* pyrargyrite Ag3SbS3 [R3c]: r²SCAN+rVV10 computed band gap 0.9 eV [experiment: optical gap = 1.93 eV (pyrargite, single crystal, 300 K, absorption edge)]
* SrAgGe [No. 187]: DFT (r2SCAN) density 5.96 g/cm³, energy above competing phases 7 meV/atom, cohesive energy 3.32 eV/atom, states at Fermi level 0.40 per eV per atom